Simulation summary

Compound & Symmetry & Case & Method & Result \\
\hline
cubic AgRh & Pm-3m & - & HSE06 & volume per atom 15.7 A^3/atom \\
MgCd2SSe2 & P3m1 & - & r2SCAN & length of lattice vector a 3.915 angstrom; c 9.608 angstrom; mass density 5.719 g cm⁻³; mean nearest-neighbor separation 2.745 angstrom \\
Rb2Zn2OSe2 & C2/m & -2% uniaxial strain along [100] & DD-r2SCANH & calculated minimum direct energy gap 4.006 eV \\
HfGe & Pnma & - & HSE06 & average DOS within approximately ±0.4 eV of the Fermi level 0.203 states/eV per atom; ω$_{max}$(Γ) of the simulation cell 247.5 cm^-1 \\
trigonal AlAsGa$_3$Sb$_3$ & P3m1 & - & r2SCAN & volume per atom 27.5 A^3/atom \\
4H-CSi & P6$_3$mc & +1.5% shear strain between [0001] and [1-100] & Tersoff (force field) & E$_{strain}$ 1.161 meV per atom; τ$_{shear}$ 2.394 GPa \\
hexagonal CuLaSb & P-6m2 & on the lattice of LaPtSb & r2SCAN & lowest q = 0 optical phonon frequency ν$_{opt}$ (minus sign if imaginary) 46.17 cm^-1 \\
YV2Ga2 & I4/mmm & at 20 GPa & HISS & volume per atom 15.2 A^3/atom \\